Formula; Space group; Functional; Result
TeSe2; C2; r2SCAN+rVV10; "electron occupation of the 5s subshell per tellurium atom 1.9; centroid of the occupied Te 5s PDOS (E_VBM = 0) -11.08 eV; electron occupation of the 5p subshell per tellurium atom 3.8; centroid of the occupied Te 5p PDOS (E_VBM = 0) -3.05 eV; electron occupation of the 4p subshell per selenium atom 4.2; centroid of the occupied Se 4p PDOS (E_VBM = 0) -3.30 eV"
Ba3Ru2O7; Cmmm; r2SCAN+rVV10; "mean Bader atomic volume of barium 22.0 Å3; mean Bader atomic volume of ruthenium 10.3 Å3; mean Bader atomic volume of oxygen 12.2 Å3"
Li2Sn(OH)6·2H2O; P21/c; r2SCAN shifted to the HSE06 gap; "refractive index extrapolated to infinite wavelength 1.55; electronic contribution to the dielectric constant 2.40; real refractive index (589 nm) 1.56; Δn (long-wavelength limit) 0.011; birefringence at 589 nm 0.012; Abbe's number 65"
C4H8Cd3N6O10S2; P21/c; r2SCAN+rVV10; "d_NN(O–H) 0.98 Å; d_NN(C–H) 1.08 Å; d_NN(C–N) 1.32 Å; d_NN(O–S) 1.46 Å; d_NN(Cd–N) 2.19 Å"